Calculated properties

[r²SCAN] thulium cobalt silicide (Tm₂Co₃Si₅) (space group #15): incompressibility = 155 GPa
[r²SCAN] Ho2RhIn8 (space group P4/mmm): incompressibility = 72 GPa
[r²SCAN] Sr-Pt-Cu-In compound Sr₂PtCuIn₄ (space group #38): incompressibility = 52 GPa
[r²SCAN] strontium rhodium boride (SrRh₂B₂) (space group #139): incompressibility = 101 GPa
[r²SCAN] Cs2GeP4O13 (space group P-1): incompressibility = 33 GPa
[r²SCAN] CuFeO (space group P4/nmm): incompressibility = 173 GPa
[r²SCAN] Ca-Ni-Cu-Sn compound Ca₂NiCuSn₄ (space group #38): incompressibility = 63 GPa
[r²SCAN] Hf3TaRu2 (space group P4/mmm): incompressibility = 181 GPa
[r²SCAN] silver aluminum fluoride (Ag₃AlF₆) (space group #12): incompressibility = 71 GPa
[r²SCAN] TiV5Mo6 (space group Immm): incompressibility = 225 GPa
[r²SCAN] gadolinium cobalt carbide (GdCoC₂) (space group #38): incompressibility = 173 GPa
[r²SCAN] Ta-Pt compound TaPt (space group #123): incompressibility = 267 GPa
[r²SCAN] CoCr₂S₃Se (space group #44): incompressibility = 88 GPa
[r2SCAN+U] FeO₂₄P₆Sb₃ (space group #146): incompressibility = 68 GPa
[r²SCAN] Ta-Fe-Sn compound Ta₂Fe₃Sn (space group #194): incompressibility = 168 GPa
[r²SCAN] lanthanum manganese selenide (LaMnSe₃) (space group #62): incompressibility = 70 GPa